Calculated properties

When tin monotelluride (SnTe) (space group Cmcm) (-1% strain applied along the [100] axis) is calculated with rev-vdW-DF2, the unit cell dimension a is 4.465 Å, the unit cell dimension b is 12.39 Å, the unit-cell parameter c is 4.594 Å, the density ρ is 6.438 g/cm³, the average nearest-neighbor distance ⟨dNN⟩ is 2.947 Å and the minimum distance from Te to its nearest neighbors is 2.947 Å. Experimentally, unstrained SnTe (Fm-3m) has a density of 6.45 g/cm³ (298 K).